Calculated properties

Crystal & Space group & System & Functional & Remark & Surface energy [J/m²] \\
\hline
InBiSe2 & R3m & (11-20) surface, 8.4 Å film & PBEsol & - & 0.33 \\
Fe5Co4Pd (101) & No. 83 & 10.4 Å thick layer & r²SCAN & - & 2.52 \\
CaB2C2 & I4/mcm & (100) surface, 5.3 Å film & revTPSS & doubtful: it includes the strain energy of another functional's geometry & 2.33 \\
TiTaMoAl & P4mm & (110) surface, 9.2 Å film & rev-vdW-DF2 & doubtful: it includes the strain energy of another functional's geometry & 2.38 \\
Y2SnC (10-10) & No. 194 & 9.3 Å thick layer & WC & doubtful: it includes the strain energy of another functional's geometry & 1.52 \\
Ta2W3Mo2 & R-3m & (0001) surface, 12.9 Å film & EAM (force field) & - & 3.16 \\
HgZn2O3 (010) & No. 43 & 15.3 Å thick layer & r2SCAN+SOC & doubtful: it includes the strain energy of another functional's geometry & 0.66 \\
Hf2TiSiC4 (11-20) & No. 156 & 5.1 Å thick layer & r2SCAN+D3(BJ)+SOC & doubtful: it includes the strain energy of another functional's geometry & 2.12 \\
Bi2O2S (001) & No. 58 & 5.7 Å thick layer & LDA & doubtful: it includes the strain energy of another functional's geometry & 1.08 \\
ZrNbO4 (110) & No. 109 & 9.6 Å thick layer & LDA & doubtful: it includes the strain energy of another functional's geometry & 1.33 \\
SrPtAuSn2 (100) & No. 129 & 9.4 Å thick layer & r²SCAN & - & 0.78 \\
Ba9Ga4 (101) & No. 87 & 10.4 Å thick layer & HSE06 & doubtful: it includes the strain energy of another functional's geometry & 0.28 \\
UCuPO & P4/nmm & (100) surface, 7.4 Å film & HSE06 & doubtful: it includes the strain energy of another functional's geometry & 1.39 \\
CdAlAsSe (11-20) & No. 160 & 4.1 Å thick layer & PBEsol+D3 & doubtful: it includes the strain energy of another functional's geometry & 0.65 \\
Pd7BiTe2 (100) & No. 139 & 8.7 Å thick layer & HSE06 & doubtful: it includes the strain energy of another functional's geometry & 0.47 \\
BaRhO6I (11-20) & No. 149 & 10.5 Å thick layer & mBEEF & doubtful: it includes the strain energy of another functional's geometry & 0.93 \\
BaPdIn (001) & No. 198 & 10.7 Å thick layer & r²SCAN & - & 0.68 \\
ZrV2B2 (100) & No. 139 & 6.8 Å thick layer & HSE06 & doubtful: it includes the strain energy of another functional's geometry & 3.29 \\
Co2Se3 (0001) & No. 167 & 5.2 Å thick layer & HSE06 & doubtful: it includes the strain energy of another functional's geometry & 0.58 \\
LiTaIrAl (110) & No. 216 & 10.8 Å thick layer & PET-MAD-S 1.6 (machine-learned potential) & - & 1.95 \\
MgCdZnS3 (010) & No. 44 & 7.9 Å thick layer & MS2 & doubtful: it includes the strain energy of another functional's geometry & 0.51 \\
Ca3RhGa3Ge2 (10-10) & No. 189 & 5.9 Å thick layer & BEEF-vdW & doubtful: it includes the strain energy of another functional's geometry & 0.90 \\
WRh2 & I41/amd & (001) surface, 17.2 Å film & PBEsol & - & 3.46 \\
TeO3 & R-3c & (10-10) surface, 7.2 Å film & HISS & doubtful: it includes the strain energy of another functional's geometry & 1.57 \\